| formula | space group | system | experiment | functional | remark | calculated band gap [eV] |
|---|---|---|---|---|---|---|
| SrCaSi | #62 | +1% biaxial strain in the (001) plane | - | vdW-DF2 | - | 0.5 |
| LiLu2Pt | Fm-3m | +0.8% uniaxial strain along [001] | - | PBEsol | - | 0.0 |
| TiSeTe | P-6m2 | on the lattice of MoSeTe | - | PBE | - | 0.0 |
| low-temperature monoclinic BaBiO3 | P21/c | - | - | WC | doubtful: the gap is so narrow that the bands may be crossed or inverted | 0.1 |
| MgZnGe2O6 | #146 | -0.8% uniaxial strain along [11-20] | - | HSE06@PBE | - | 4.9 |
| 18H-SiC | - | - | SiC (4H, P63mc): band gap = 3.27 eV | PBE0@PBE | - | 3.6 |
| SnCdSSe | - | 2D sheet, +1.6% biaxial strain in its plane | - | HSE06 | - | 1.3 |
| FePtLiNi | #47 | - | - | PBE | - | 0.0 |
| RuSe2 | #58 | - | RuSe2 (Pa-3): band gap = 0.9 eV | HSEsol | doubtful: the step to a band edge, which was taken from another method's bands, may not hold here | 1.3 |
| YSc3Al2N6 | #5 | +2% biaxial strain in the (001) plane | - | LDA (VWN) | - | 0.4 |
| GeSiN2O | #4 | +1% biaxial strain in the (100) plane | - | r2SCAN+D3(BJ) | - | 4.1 |
| Na3Cl2Br | #187 | +3% biaxial strain in the (0001) plane, other dimensions held | - | HSE06+D3(BJ) | - | 5.2 |